DFT results

Crystal, Space group, System, Theory, Result
Ag4 Cu1 Ir3, P2/m, on the lattice of Co3Ag4Cu, rSCAN, density of states within about 0.2 eV of the Fermi level 0.950 states/eV per atom
TlGaSTe, P3m1, -, HSE06+D3(BJ), density of states within about 0.2 eV of the Fermi level 0.045 states/eV per atom
NiAu, R-3m, -, AM05, density of states within about 0.2 eV of the Fermi level 1.300 states/eV per atom; mean Fermi velocity 2.876 10⁵ m/s; spin polarisation near the Fermi level -67.04 %; largest spin moment on one atom 0.434 μB
Pd1 S2 Se2 W1, C2/m, -, rVV10, density of states within about 0.2 eV of the Fermi level 0.595 states/eV per atom
Hf1 Zn5 Zr4, P4/mmm, +0.8% uniaxial strain along [100], r2SCAN+SOC, density of states within about 0.2 eV of the Fermi level 0.251 states/eV per atom
NiAs-type VS, P63/mmc, -, AM05, density of states within about 0.2 eV of the Fermi level 0.713 states/eV per atom; mean Fermi velocity 3.799 10⁵ m/s
LiScRhPt, F-43m, -, DFT (PBEsol), density of states within about 0.2 eV of the Fermi level 0.325 states/eV per atom; mean Fermi velocity 7.746 10⁵ m/s; shear modulus (Hill average) 45.35 GPa; Young's modulus (Hill average) 122.3 GPa; elastic constant C11 174.3 GPa; elastic constant C12 115.5 GPa
Re4 Si1 Ti3, Pmmm, -, DFT (PBEsol), density of states within about 0.2 eV of the Fermi level 0.815 states/eV per atom
Cr1 Ta2, I4/mmm, +1% uniaxial strain along [110], DFT (LDA), density of states within about 0.2 eV of the Fermi level 1.148 states/eV per atom; mean Fermi velocity 3.821 10⁵ m/s
Al4 Ca1 Pd2 Si2 Sr1, C2, -, r2SCAN+SOC, density of states within about 0.2 eV of the Fermi level 0.267 states/eV per atom
CdB2Te4, I422, -, MGGAC, density of states within about 0.2 eV of the Fermi level 0.065 states/eV per atom
Ba1 La2 O2, I4/mmm, +3% biaxial strain in the (110) plane, optPBE-vdW, "density of states within about 0.2 eV of the Fermi level 1.033 states/eV per atom; energy relative to the unstrained cell 10.35 meV/atom; mean in-plane stress, positive in tension 1.640 GPa"